crystal; system; functional; result
transition state in the aqueous cleavage of the Si-C bond of Si(CH3)3-CH3 (a cluster model of a low-k organosilicate) by F⁻; "3 further explicit waters, etchant at 1 mol/L, direct path with no adduct; at this point: Si-F forms, Si-C breaks and 2 H transfers"; ωB97M-V/SMD//B3LYP-D4; "Wiberg bond index of the Si–C bond to the leaving group 0.21; IAO net charge q(Si) of the central atom 1.53 e; IAO partial charge of the leaving carbon atom -0.99 e; WBI of the forming Si–F bond 0.46"
intermediate in the aqueous cleavage of the Si-C bond of Si(OSiH3)3-CH3 (a cluster model of a low-k organosilicate) by HF2⁻; "3 further explicit waters, etchant at 1 mol/L, associative path; at this point: adduct"; ωB97M-V/SMD//B3LYP-D4; "Wiberg bond index of the Si–C bond to the leaving group 0.80; IAO net charge q(Si) of the central atom 1.79 e; IAO partial charge of the leaving carbon atom -0.91 e; Wiberg bond index (WBI) for the new Si-F bond 0.44"